r2SCAN predicts that TiMo (Cmmm, no. 65) has a near-Fermi-level density of states (DOS, window half-width ≈ 0.2 eV) of 1.040 states/eV per atom and an average vF of 4.941 10⁵ m/s.